Relaxed structures from a DFT study of an O vacancy near the interface of amorphous Al2O3 on amorphous SiO2

They can include metastable forms and reference structures, such as a clean host or a free molecule. Learned potentials proposed many of the starting structures, and made any amorphous part.

A periodic cell (Al52O147Si35, charge +2), relaxed in r2SCAN:
234
Lattice="11 0 0 0 11 0 0 0 24.3453" pbc="T T T"
Al 5.417 1.075 0.091
Al 2.503 2.92 0.132
Al 2.411 8.47 0.055
O 2.893 6.372 0.196
O 1.032 1.979 0.344
Si 7.124 7.424 0.262
Si 8.896 5.164 0.427
O 4.215 8.775 0.365
O 4.085 2.176 0.483
Al 5.993 4.808 0.6
O 2.384 10.343 0.593
Al 0.865 0.245 0.757
Al 10.507 2.823 0.849
O 9.434 1.55 1.196
O 7.652 4.383 1.175
O 6.052 6.549 1.169
Al 9.809 7.804 1.294
O 8.058 8.314 1.292
O 9.596 6.048 1.634
Al 3.85 10.095 1.604
O 5.184 0.254 1.707
O 1.853 8.031 1.686
O 2.64 3.691 1.763
Al 2.381 6.352 1.916
O 5.438 4.098 2.091
Al 4.173 2.936 2.175
O 10.925 3.573 2.393
O 0.609 10.891 2.504
Al 8.515 1.276 2.595
O 10.502 8.571 2.639
O 7.499 10.85 2.806
Al 5.436 6.794 2.904
Al 7.393 9.111 2.864
Al 1.252 9.223 2.869
Al 7.138 4.123 3.013
Al 10.334 5.167 3.007
O 1.224 5.555 2.98
O 5.788 8.48 2.976
O 7.094 2.288 3.114
O 3.695 6.451 3.14
Al 1.529 3.681 3.184
O 3.074 9.915 3.169
Al 5.935 0.881 3.271
O 4.408 1.981 3.637
O 8.772 4.391 3.714
Al 0.313 0.881 3.941
O 1.649 1.998 3.896
O 6.38 5.635 3.918
O 9.595 1.361 3.997
O 8.379 8.399 4.113
O 10.17 6.287 4.339
O 2.767 4.058 4.433
Al 10.195 8.019 4.353
O 0.974 8.606 4.513
Al 3.008 5.762 4.693
Al 3.859 10.3 4.685
O 5.547 10.825 4.677
Al 3.145 2.333 4.988
Al 9.39 2.366 5.442
Al 9.128 5.201 5.354
O 10.877 3.269 5.47
O 0.234 10.913 5.488
O 2.984 0.538 5.624
O 3.558 8.818 5.626
Al 6.207 5.957 5.739
O 4.384 5.718 5.754
Al 7.873 8.216 5.814
Al 1.874 8.355 5.946
O 8 6.396 6.023
O 1.953 6.602 6.016
O 8.378 3.66 6.111
O 7.963 10.029 6.146
Al 6.491 0.026 6.218
O 6.093 7.731 6.191
O 9.847 8.346 6.209
O 6.524 1.677 6.55
Al 9.685 10.42 6.46
Al 1.585 0.156 6.614
O 3.506 2.971 6.705
O 10.327 5.483 6.729
O 9.453 1.225 6.777
Al 4.713 8.53 6.909
O 6.066 4.612 7.001
Al 7.051 3.169 7.132
Al 10.94 3.905 7.068
Al 4.306 4.572 7.189
O 5.58 10.009 7.276
O 1.679 9.499 7.37
Al 9.816 6.912 7.604
O 1.512 4.241 7.726
Al 1.786 5.957 7.671
O 1.251 1.447 7.753
O 3.493 5.96 8.202
O 10.121 10.467 8.208
Al 10.468 1.301 8.345
Al 2.494 2.825 8.259
O 10.095 3.101 8.434
O 0.49 6.923 8.476
O 8.788 8.098 8.548
O 3.989 8.757 8.566
O 8.671 5.663 8.702
O 7.242 3.24 8.955
O 4.184 3.721 9.009
Al 2.394 9.339 9.035
Al 5.712 9.605 9.002
Al 8.936 9.692 9.243
Al 8.853 4.014 9.306
O 7.322 10.38 9.347
Al 7.741 6.975 9.384
O 6.228 7.903 9.62
O 5.048 0.108 9.755
Al 5.755 3.61 9.898
Al 3.754 5.473 9.93
O 1.956 2.698 9.967
O 2.4 10.808 10.029
O 10.782 1.01 10.202
Al 0.74 6.794 10.239
O 1.897 5.412 10.28
O 5.594 5.281 10.4
O 1.889 8.175 10.377
Al 6.662 0.602 10.559
Al 1.514 1.21 10.771
O 9.368 4.089 10.938
O 9.511 9.822 10.867
O 8.26 1.186 11.013
O 7.8 6.709 11.121
O 4.036 6.905 11.073
Al 3.996 10.758 11.103
Si 9.621 0.366 11.247
O 5.864 2.398 11.222
Al 5.885 6.946 11.211
O 10.379 7.127 11.208
Al 1.62 3.91 11.332
Si 2.939 7.937 11.679
O 3.265 3.882 12.01
O 3.609 9.321 12.008
O 5.833 10.798 11.971
O 3.159 0.962 12.112
Si 9.084 6.995 12.131
O 0.911 2.331 12.175
Si 8.894 4.245 12.45
O 7.291 4.056 12.622
O 0.824 4.891 12.599
O 10.181 0.581 12.761
Si 6.275 2.846 12.783
O 6.03 7.694 12.796
O 2.13 7.215 12.864
O 9.182 5.692 13.089
O 8.631 8.184 13.131
Si 10.7 2.036 13.239
O 9.544 3.11 13.371
Si 6.152 0.078 13.528
O 6.847 1.548 13.581
Si 3.517 3.795 13.576
Si 1.545 5.883 13.606
Si 3.303 0.754 13.689
O 5.078 3.445 13.728
Si 7.141 8.288 13.785
O 6.946 9.868 14.189
O 4.695 0.259 14.254
O 2.796 5.03 14.336
O 2.888 2.329 14.363
O 2.065 0.101 14.498
O 0.501 6.457 14.705
O 0.221 2.007 14.784
O 7.097 7.488 15.212
Si 1.619 1.469 15.258
Si 10.969 6.47 16.199
O 9.954 5.153 16.452
O 10.167 7.79 16.695
O 1.817 1.399 16.805
Si 6.876 7.589 16.788
Si 8.573 4.987 17.177
O 1.208 6.274 17.181
O 5.418 7.128 17.25
O 7.23 9.074 17.329
O 7.751 6.287 17.422
O 8.082 3.527 17.486
O 8.266 0.734 17.627
O 1.793 3.807 17.685
O 3.367 8.453 17.994
Si 1.902 2.284 18.158
Si 10.353 8.332 18.246
Si 7.963 10.217 18.245
Si 1.891 5.307 18.267
Si 7.976 2.138 18.425
O 3.425 5.769 18.352
Si 4.272 7.155 18.368
O 0.822 8.912 18.393
O 9.371 9.544 18.596
O 3.324 1.985 18.854
O 6.467 1.984 18.988
Si 2.268 9.023 19.04
O 0.737 1.809 19.166
O 10.078 7.056 19.204
O 2.49 10.561 19.383
O 8.995 2.405 19.645
O 1.059 5.379 19.649
O 7.071 10.499 19.569
O 4.81 7.295 19.898
Si 3.255 0.828 20
Si 6.242 0.795 20.105
O 4.725 0.362 20.338
Si 10.694 6.003 20.282
O 9.539 4.846 20.385
O 2.386 8.076 20.35
Si 0.752 1.61 20.799
Si 9.481 3.316 20.928
Si 3.725 7.532 21.104
O 2.331 1.435 21.206
O 10.955 0.328 21.306
O 10.99 2.912 21.375
O 6.685 1.365 21.503
O 10.97 6.64 21.708
O 3.417 6.196 21.925
O 10.054 9.068 21.998
O 4.317 8.674 22.071
O 8.486 3.037 22.168
Si 10.129 10.609 22.514
O 8.723 0.393 22.687
Si 7.733 1.669 22.678
Si 0.038 7.947 22.674
O 1.567 8.39 22.919
O 2.477 4.093 23.249
Si 3.437 5.374 23.318
O 5.224 10.765 23.349
Si 5.095 9.195 23.361
O 6.489 8.376 23.507
O 4.961 4.898 23.611
O 8.026 6.256 23.893
O 10.835 10.554 23.941
O 6.873 1.919 24.021
O 10.453 7.577 24.111
O 9.958 4.155 24.191

A periodic cell (Al52O147Si35), relaxed in r2SCAN:
234
Lattice="11 0 0 0 11 0 0 0 24.3453" pbc="T T T"
Al 5.399 1.043 0.078
Al 2.504 2.901 0.128
Al 2.405 8.445 0.052
O 2.878 6.357 0.196
Si 7.146 7.435 0.253
O 1.038 1.962 0.362
Si 8.919 5.174 0.415
O 4.207 8.743 0.357
O 4.083 2.159 0.489
Al 6.008 4.808 0.576
O 2.38 10.33 0.614
Al 0.86 0.228 0.756
Al 10.518 2.823 0.843
O 9.45 1.555 1.212
O 7.667 4.381 1.155
O 6.077 6.549 1.162
Al 9.848 7.796 1.273
O 8.092 8.318 1.283
Al 3.854 10.069 1.59
O 5.181 0.233 1.712
O 9.577 6.051 1.656
O 1.879 8.024 1.706
O 2.647 3.683 1.767
Al 2.388 6.342 1.912
O 5.451 4.098 2.074
Al 4.186 2.933 2.16
O 10.935 3.569 2.401
O 0.616 10.887 2.519
Al 8.519 1.278 2.594
O 10.523 8.559 2.636
Al 7.419 9.106 2.846
O 7.508 10.848 2.809
Al 5.448 6.788 2.886
Al 1.269 9.222 2.869
Al 7.148 4.123 2.991
Al 10.338 5.162 3.004
O 1.235 5.553 2.989
O 5.814 8.471 2.975
O 7.097 2.286 3.114
O 3.707 6.445 3.14
Al 1.538 3.681 3.185
O 3.091 9.909 3.173
Al 5.939 0.874 3.257
O 4.415 1.987 3.632
O 8.775 4.387 3.715
Al 0.316 0.885 3.94
O 1.653 2.002 3.913
O 6.383 5.63 3.908
O 9.597 1.365 4.005
O 8.398 8.407 4.11
O 10.182 6.283 4.34
Al 10.21 8.016 4.348
O 2.771 4.064 4.441
O 0.986 8.61 4.521
Al 3.01 5.768 4.696
Al 3.87 10.304 4.685
O 5.556 10.834 4.678
Al 3.157 2.341 4.988
Al 9.398 2.379 5.443
Al 9.136 5.204 5.355
O 10.877 3.296 5.466
O 0.243 10.922 5.492
O 2.998 0.544 5.626
O 3.571 8.826 5.634
Al 6.212 5.964 5.725
O 4.389 5.728 5.754
Al 7.888 8.221 5.808
O 7.999 6.4 6
O 1.964 6.613 6.039
Al 1.885 8.364 5.957
O 8.384 3.668 6.112
O 7.978 10.041 6.137
Al 6.506 0.035 6.214
O 6.102 7.741 6.187
O 9.854 8.348 6.209
Al 9.696 10.435 6.464
Al 1.596 0.17 6.614
O 6.538 1.685 6.555
O 3.521 2.978 6.706
O 10.324 5.497 6.735
O 9.468 1.24 6.78
Al 4.729 8.542 6.916
O 6.075 4.62 6.988
Al 7.06 3.18 7.137
Al 10.955 3.926 7.067
Al 4.318 4.584 7.197
O 5.603 10.018 7.275
O 1.689 9.517 7.372
Al 9.83 6.926 7.622
O 1.261 1.471 7.743
O 1.531 4.258 7.715
Al 1.808 5.975 7.708
O 3.52 5.974 8.212
O 10.133 10.484 8.208
Al 2.51 2.842 8.266
Al 10.485 1.321 8.354
O 10.105 3.123 8.428
O 0.494 6.938 8.487
O 8.795 8.122 8.546
O 3.998 8.783 8.561
O 8.67 5.689 8.695
O 7.254 3.265 8.953
O 4.203 3.73 9.003
Al 2.41 9.373 9.042
Al 5.728 9.629 9.008
Al 8.866 4.042 9.309
Al 8.949 9.713 9.252
O 7.337 10.403 9.35
Al 7.748 7.001 9.393
O 6.233 7.929 9.612
O 5.066 0.14 9.741
Al 5.771 3.632 9.909
O 1.962 2.732 9.966
Al 3.767 5.489 9.953
O 2.419 10.85 10.014
O 10.81 1.035 10.197
O 1.901 5.441 10.254
Al 0.743 6.826 10.265
O 5.604 5.304 10.397
O 1.901 8.204 10.363
Al 6.676 0.635 10.567
Al 1.544 1.248 10.794
O 9.389 4.124 10.928
O 9.538 9.854 10.864
O 8.287 1.21 10.994
O 7.799 6.739 11.119
O 4.05 6.934 11.062
Al 4.025 10.8 11.106
Si 9.648 0.397 11.248
O 5.876 2.413 11.216
Al 5.9 6.975 11.234
O 10.36 7.183 11.187
Al 1.616 3.955 11.343
Si 2.954 7.967 11.672
O 3.272 3.934 11.995
O 3.627 9.353 11.976
O 5.834 10.834 11.963
O 3.154 1.002 12.093
Si 9.081 7.036 12.145
O 0.918 2.376 12.174
Si 8.904 4.277 12.449
O 7.296 4.085 12.57
O 0.828 4.955 12.583
O 10.219 0.606 12.753
Si 6.287 2.88 12.788
O 2.13 7.249 12.829
O 6.033 7.72 12.807
O 9.2 5.722 13.062
O 8.613 8.219 13.131
Si 10.711 2.07 13.248
O 9.533 3.111 13.333
Si 6.158 0.104 13.532
O 6.857 1.573 13.561
Si 3.516 3.853 13.573
Si 1.512 5.951 13.632
Si 3.3 0.822 13.682
O 5.077 3.483 13.7
Si 7.133 8.287 13.85
O 4.69 0.311 14.226
O 6.941 9.894 14.18
O 2.786 5.082 14.317
O 2.887 2.379 14.353
O 2.06 0.15 14.461
O 0.496 6.589 14.68
O 0.23 2.048 14.783
O 7.088 7.507 15.243
Si 1.614 1.491 15.274
O 9.728 5.202 16.098
Si 10.788 6.402 16.142
O 10.133 7.787 16.735
O 1.835 1.357 16.807
Si 6.961 7.442 16.87
O 1.076 6.181 17.103
O 5.417 7.049 17.218
O 8.047 3.448 17.367
O 7.213 9.001 17.383
O 7.816 6.241 17.479
Si 8.943 4.936 17.63
O 8.199 0.703 17.657
O 1.717 3.745 17.68
O 3.366 8.395 17.962
Si 1.849 2.243 18.178
Si 1.762 5.274 18.217
O 3.311 5.738 18.285
Si 4.251 7.066 18.297
Si 10.327 8.331 18.268
Si 7.933 10.183 18.256
Si 7.938 2.193 18.362
O 0.822 8.903 18.356
O 9.382 9.585 18.6
O 3.271 1.986 18.892
O 6.439 1.966 19.013
Si 2.268 8.985 18.989
O 0.691 1.682 19.153
O 2.537 10.524 19.317
O 10.082 7.213 19.403
O 0.999 5.348 19.639
O 7.042 10.457 19.603
O 8.909 2.421 19.691
O 4.77 7.188 19.851
Si 3.24 0.791 19.996
Si 6.242 0.781 20.102
Si 10.623 5.964 20.278
O 2.387 8.089 20.343
O 4.711 0.377 20.381
Si 0.693 1.511 20.784
O 9.505 4.883 20.782
Si 9.445 3.29 20.962
Si 3.715 7.488 21.048
O 2.271 1.325 21.21
O 10.897 0.238 21.341
O 10.966 2.822 21.36
O 6.668 1.306 21.542
O 0.095 6.6 21.703
O 3.386 6.181 21.922
O 4.357 8.596 22.043
O 10.011 8.976 22.094
O 8.528 2.924 22.267
Si 10.088 10.526 22.554
Si 7.728 1.583 22.7
Si 0.079 7.874 22.661
O 8.665 0.265 22.765
O 1.578 8.428 22.921
O 2.474 4.075 23.259
Si 3.42 5.366 23.302
Si 5.075 9.165 23.334
O 5.14 10.738 23.356
O 6.5 8.404 23.529
O 4.947 4.9 23.617
O 8.048 6.27 23.889
O 10.804 10.513 23.992
O 6.875 1.846 24.064
O 10.562 7.474 24.14
O 10.001 4.175 24.214

A periodic cell (Al52O147Si35, charge +2), relaxed in HSE06:
234
Lattice="11 0 0 0 11 0 0 0 24.3453" pbc="T T T"
Al 5.416 1.085 0.083
Al 2.501 2.922 0.143
Al 2.396 8.489 0.068
O 2.892 6.37 0.212
Si 7.122 7.429 0.285
O 1.027 1.987 0.358
Si 8.886 5.165 0.441
O 4.196 8.796 0.366
O 4.083 2.179 0.488
Al 5.987 4.819 0.616
O 2.362 10.352 0.609
Al 0.844 0.258 0.779
Al 10.501 2.827 0.866
O 9.449 1.544 1.227
O 7.642 4.391 1.19
O 6.048 6.555 1.185
Al 9.81 7.802 1.304
O 8.061 8.311 1.312
O 9.6 6.046 1.637
Al 3.836 10.118 1.601
O 5.181 0.265 1.703
O 1.856 8.037 1.698
O 2.642 3.684 1.772
Al 2.384 6.362 1.927
O 5.436 4.096 2.101
Al 4.173 2.933 2.18
O 10.927 3.582 2.403
O 0.605 10.897 2.526
Al 8.514 1.276 2.613
O 10.509 8.567 2.645
O 7.492 10.853 2.814
Al 5.438 6.795 2.919
Al 7.396 9.113 2.877
Al 1.252 9.231 2.877
Al 7.135 4.125 3.021
Al 10.335 5.169 3.013
O 1.23 5.556 2.984
O 5.8 8.473 2.996
O 7.092 2.288 3.119
Al 1.532 3.689 3.187
O 3.697 6.455 3.151
O 3.076 9.928 3.171
Al 5.932 0.883 3.271
O 4.401 1.978 3.64
O 8.769 4.396 3.719
O 1.642 2.01 3.909
O 6.377 5.631 3.926
Al 0.308 0.892 3.957
O 9.588 1.361 4.015
O 8.39 8.41 4.121
O 10.17 6.289 4.34
O 2.77 4.062 4.436
Al 10.199 8.02 4.359
O 0.973 8.616 4.522
Al 3.013 5.764 4.698
Al 3.856 10.318 4.687
O 5.544 10.836 4.682
Al 3.138 2.339 4.99
Al 9.127 5.204 5.357
Al 9.385 2.371 5.453
O 10.868 3.273 5.477
O 0.231 10.918 5.499
O 2.976 0.547 5.627
O 3.563 8.835 5.627
Al 6.207 5.96 5.743
O 4.385 5.725 5.76
Al 7.882 8.217 5.817
Al 1.883 8.364 5.948
O 7.998 6.398 6.022
O 1.961 6.613 6.018
O 8.38 3.666 6.12
O 7.965 10.03 6.149
Al 6.497 0.029 6.218
O 6.099 7.735 6.196
O 9.844 8.343 6.214
O 6.538 1.677 6.546
Al 9.683 10.428 6.464
Al 1.583 0.159 6.62
O 3.499 2.977 6.708
O 10.328 5.489 6.728
O 9.452 1.229 6.784
Al 4.722 8.544 6.901
O 6.06 4.608 6.992
Al 7.047 3.171 7.13
Al 10.927 3.907 7.073
Al 4.304 4.574 7.189
O 5.59 10.016 7.281
O 1.689 9.504 7.375
Al 9.819 6.912 7.607
O 1.5 4.242 7.726
Al 1.781 5.954 7.665
O 1.249 1.45 7.758
O 3.484 5.951 8.199
O 10.116 10.473 8.207
Al 10.466 1.305 8.342
Al 2.487 2.834 8.256
O 10.087 3.102 8.437
O 0.491 6.916 8.48
O 8.795 8.098 8.55
O 3.998 8.756 8.557
O 8.674 5.668 8.7
O 7.234 3.248 8.949
O 4.186 3.723 9.009
Al 2.408 9.339 9.036
Al 5.717 9.595 9.004
Al 8.939 9.69 9.242
Al 8.843 4.018 9.3
Al 7.75 6.977 9.385
O 7.322 10.364 9.36
O 6.233 7.892 9.613
O 5.055 0.091 9.765
Al 5.754 3.608 9.901
Al 3.756 5.469 9.921
O 1.965 2.696 9.966
O 2.406 10.806 10.031
O 10.783 1.007 10.195
Al 0.747 6.788 10.242
O 1.904 5.407 10.284
O 5.591 5.277 10.399
O 1.897 8.169 10.372
Al 6.664 0.583 10.57
Al 1.514 1.208 10.76
O 9.332 4.084 10.934
O 9.525 9.818 10.859
O 8.261 1.165 11.011
O 7.803 6.705 11.117
O 4.04 6.901 11.06
Al 3.997 10.752 11.109
Si 9.627 0.359 11.239
O 5.877 2.399 11.226
Al 5.886 6.939 11.198
O 10.383 7.116 11.208
Al 1.636 3.905 11.334
Si 2.945 7.928 11.672
O 3.272 3.866 12.017
O 3.612 9.311 12.001
O 5.824 10.8 11.98
O 3.159 0.946 12.123
Si 9.086 6.984 12.126
O 0.914 2.324 12.162
Si 8.885 4.236 12.45
O 0.841 4.883 12.599
O 10.19 0.576 12.749
O 7.289 4.047 12.655
Si 6.274 2.836 12.791
O 6.03 7.691 12.777
O 2.145 7.204 12.857
O 9.184 5.682 13.081
O 8.626 8.167 13.129
Si 10.706 2.03 13.224
O 9.552 3.103 13.357
Si 6.148 0.071 13.535
O 6.841 1.538 13.588
Si 3.519 3.78 13.58
Si 1.562 5.875 13.603
Si 3.305 0.74 13.697
O 5.077 3.427 13.736
Si 7.133 8.278 13.772
O 6.946 9.857 14.178
O 4.694 0.246 14.265
O 2.806 5.019 14.334
O 2.887 2.315 14.362
O 2.069 0.091 14.507
O 0.523 6.455 14.701
O 0.223 1.997 14.767
O 7.065 7.478 15.194
Si 1.617 1.463 15.25
Si 10.978 6.465 16.188
O 9.948 5.158 16.42
O 10.189 7.788 16.687
O 1.806 1.412 16.795
Si 6.864 7.582 16.77
Si 8.56 4.978 17.12
O 1.205 6.256 17.177
O 5.417 7.124 17.259
O 7.238 9.064 17.298
O 8.07 3.52 17.425
O 7.742 6.274 17.381
O 8.264 0.736 17.591
O 1.77 3.805 17.719
O 3.373 8.443 18.007
Si 1.893 2.276 18.156
Si 10.36 8.335 18.235
Si 7.966 10.217 18.203
Si 1.883 5.309 18.278
Si 7.976 2.142 18.382
O 3.418 5.763 18.353
Si 4.272 7.144 18.377
O 0.831 8.896 18.412
O 9.38 9.558 18.55
O 3.32 1.98 18.835
O 6.474 1.986 18.958
Si 2.279 9.017 19.051
O 0.738 1.771 19.157
O 10.06 7.073 19.201
O 2.498 10.556 19.383
O 7.063 10.496 19.516
O 8.999 2.438 19.59
O 1.051 5.414 19.654
O 4.814 7.27 19.903
Si 3.257 0.831 19.985
Si 6.247 0.792 20.065
O 4.731 0.377 20.314
Si 10.679 6.026 20.28
O 9.537 4.861 20.382
O 2.41 8.084 20.366
Si 0.755 1.605 20.79
Si 9.48 3.324 20.891
Si 3.741 7.524 21.114
O 2.336 1.442 21.189
O 10.968 0.337 21.333
O 10.987 2.916 21.331
O 6.712 1.333 21.464
O 10.95 6.665 21.704
O 3.425 6.198 21.943
O 10.049 9.084 22.015
O 8.486 3.03 22.124
O 4.346 8.662 22.074
Si 10.132 10.62 22.531
Si 7.733 1.671 22.648
O 8.733 0.408 22.701
Si 0.026 7.957 22.684
O 1.555 8.392 22.935
O 2.481 4.096 23.263
Si 3.437 5.377 23.336
Si 5.093 9.202 23.372
O 5.209 10.77 23.353
O 6.488 8.394 23.545
O 4.958 4.903 23.63
O 8.015 6.259 23.913
O 6.862 1.926 23.981
O 10.829 10.559 23.959
O 10.441 7.581 24.117
O 9.931 4.143 24.206

A periodic cell (Al52O147Si35, charge +1, net moment 1 μB), relaxed in HSE06:
234
Lattice="11 0 0 0 11 0 0 0 24.3453" pbc="T T T"
Al 5.406 1.068 0.077
Al 2.504 2.918 0.144
Al 2.405 8.473 0.075
O 2.887 6.367 0.212
Si 7.137 7.434 0.282
O 1.036 1.98 0.371
Si 8.899 5.168 0.437
O 4.203 8.775 0.366
O 4.084 2.172 0.494
Al 5.995 4.818 0.606
O 2.371 10.343 0.625
Al 0.855 0.249 0.776
Al 10.51 2.825 0.865
O 9.455 1.549 1.234
O 7.65 4.39 1.18
O 6.065 6.554 1.182
Al 9.829 7.796 1.305
O 8.08 8.313 1.311
Al 3.849 10.1 1.601
O 5.185 0.256 1.708
O 9.594 6.044 1.651
O 1.875 8.033 1.714
O 2.648 3.685 1.777
Al 2.391 6.353 1.928
O 5.445 4.096 2.095
Al 4.181 2.933 2.176
O 10.936 3.579 2.407
O 0.614 10.895 2.53
Al 8.518 1.278 2.613
O 10.522 8.564 2.65
O 7.5 10.853 2.818
Al 5.446 6.792 2.911
Al 7.409 9.112 2.872
Al 1.266 9.23 2.881
Al 7.141 4.126 3.012
Al 10.338 5.164 3.016
O 1.237 5.555 2.993
O 5.813 8.471 2.992
O 7.096 2.288 3.121
Al 1.539 3.689 3.192
O 3.706 6.45 3.151
O 3.09 9.924 3.177
Al 5.936 0.881 3.267
O 4.407 1.982 3.639
O 8.772 4.393 3.721
O 1.645 2.012 3.922
O 6.381 5.63 3.922
Al 0.314 0.892 3.955
O 9.594 1.364 4.018
O 8.401 8.414 4.121
O 10.177 6.287 4.342
O 2.777 4.065 4.442
Al 10.209 8.019 4.362
O 0.983 8.617 4.529
Al 3.017 5.767 4.702
Al 3.866 10.319 4.691
O 5.552 10.841 4.684
Al 3.148 2.343 4.994
Al 9.392 2.383 5.449
Al 9.135 5.206 5.36
O 10.865 3.303 5.468
O 0.24 10.922 5.5
O 2.987 0.55 5.63
O 3.572 8.838 5.634
Al 6.213 5.964 5.738
O 4.391 5.731 5.761
Al 7.892 8.22 5.818
O 8 6.4 6.01
O 1.969 6.617 6.03
Al 1.891 8.369 5.957
O 8.383 3.672 6.121
O 7.976 10.039 6.144
Al 6.507 0.034 6.219
O 6.107 7.739 6.195
O 9.85 8.345 6.215
Al 9.691 10.441 6.464
Al 1.59 0.167 6.622
O 6.548 1.681 6.552
O 3.51 2.982 6.71
O 10.33 5.5 6.734
O 9.467 1.242 6.78
Al 4.733 8.547 6.908
O 6.067 4.613 6.987
Al 7.054 3.179 7.135
Al 10.938 3.921 7.071
Al 4.312 4.581 7.195
O 5.603 10.019 7.28
O 1.695 9.514 7.377
Al 9.828 6.923 7.619
O 1.256 1.466 7.749
O 1.513 4.252 7.718
Al 1.794 5.965 7.686
O 3.5 5.961 8.205
O 10.122 10.486 8.205
Al 10.479 1.319 8.347
Al 2.498 2.844 8.261
O 10.095 3.117 8.432
O 0.496 6.928 8.486
O 8.799 8.114 8.547
O 4.004 8.771 8.556
O 8.676 5.685 8.697
O 7.244 3.265 8.949
O 4.197 3.73 9.006
Al 2.417 9.356 9.042
Al 5.726 9.61 9.007
Al 8.946 9.705 9.245
Al 8.853 4.036 9.302
Al 7.754 6.994 9.388
O 7.331 10.38 9.36
O 6.236 7.908 9.606
O 5.064 0.111 9.755
Al 5.764 3.623 9.906
Al 3.762 5.479 9.934
O 1.969 2.716 9.965
O 2.417 10.829 10.021
O 10.801 1.023 10.192
O 1.905 5.424 10.27
Al 0.749 6.808 10.255
O 5.595 5.292 10.396
O 1.903 8.187 10.368
Al 6.672 0.606 10.571
Al 1.534 1.23 10.775
O 9.353 4.106 10.928
O 9.541 9.837 10.855
O 8.278 1.182 10.995
O 7.802 6.722 11.114
O 4.046 6.918 11.056
Al 4.014 10.775 11.108
Si 9.643 0.377 11.237
O 5.883 2.408 11.219
Al 5.894 6.958 11.207
O 10.372 7.15 11.194
Al 1.633 3.93 11.341
Si 2.953 7.946 11.671
O 3.276 3.897 12.007
O 3.619 9.331 11.985
O 5.825 10.822 11.972
O 3.156 0.971 12.106
Si 9.084 7.009 12.132
O 0.918 2.351 12.162
Si 8.893 4.257 12.447
O 7.292 4.066 12.613
O 0.845 4.92 12.592
O 10.21 0.591 12.743
Si 6.283 2.857 12.789
O 2.144 7.225 12.844
O 6.029 7.715 12.774
O 9.197 5.701 13.064
O 8.616 8.188 13.126
Si 10.711 2.049 13.228
O 9.546 3.106 13.335
Si 6.153 0.088 13.533
O 6.851 1.554 13.572
Si 3.522 3.813 13.576
Si 1.546 5.912 13.62
Si 3.305 0.779 13.686
O 5.078 3.448 13.717
Si 7.126 8.283 13.8
O 4.694 0.279 14.245
O 6.946 9.876 14.169
O 2.805 5.047 14.325
O 2.888 2.343 14.353
O 2.068 0.118 14.48
O 0.524 6.516 14.699
O 0.229 2.019 14.765
O 7.049 7.49 15.199
Si 1.617 1.476 15.252
O 9.812 5.176 16.227
Si 10.864 6.415 16.161
O 10.155 7.778 16.711
O 1.821 1.386 16.79
Si 6.896 7.494 16.8
O 1.102 6.198 17.16
O 5.393 7.093 17.225
O 8.02 3.445 17.323
O 7.224 9.013 17.32
Si 8.726 4.945 17.444
O 7.741 6.24 17.397
O 8.231 0.7 17.618
O 1.729 3.768 17.711
O 3.351 8.413 17.988
Si 1.867 2.25 18.16
Si 7.939 10.179 18.215
Si 7.945 2.163 18.334
Si 1.813 5.284 18.254
O 3.35 5.749 18.317
Si 4.25 7.102 18.331
Si 10.335 8.316 18.251
O 0.813 8.89 18.407
O 9.363 9.543 18.582
O 3.292 1.977 18.854
O 6.454 1.96 18.967
Si 2.265 8.997 19.029
O 0.711 1.709 19.142
O 10.068 7.105 19.288
O 2.513 10.536 19.35
O 7.025 10.452 19.531
O 8.948 2.468 19.592
O 1.015 5.367 19.654
O 4.786 7.22 19.87
Si 3.243 0.81 19.984
Si 6.24 0.771 20.061
O 4.715 0.382 20.344
Si 10.669 6.007 20.313
O 2.405 8.09 20.367
O 9.527 4.882 20.584
Si 0.719 1.55 20.772
Si 9.454 3.307 20.902
Si 3.737 7.504 21.083
O 2.297 1.387 21.188
O 10.931 0.283 21.33
O 10.963 2.859 21.321
O 6.705 1.288 21.479
O 0.036 6.651 21.727
O 3.41 6.191 21.94
O 4.372 8.62 22.061
O 10.032 9.037 22.067
O 8.493 2.975 22.164
Si 10.114 10.583 22.546
O 8.708 0.348 22.742
Si 7.726 1.625 22.655
Si 0.059 7.935 22.695
O 1.574 8.424 22.943
O 2.481 4.091 23.271
Si 3.431 5.377 23.327
Si 5.088 9.184 23.358
O 5.169 10.755 23.359
O 4.954 4.908 23.633
O 6.499 8.407 23.555
O 8.035 6.269 23.913
O 6.859 1.891 23.997
O 10.829 10.553 23.972
O 10.507 7.543 24.146
O 9.953 4.151 24.216
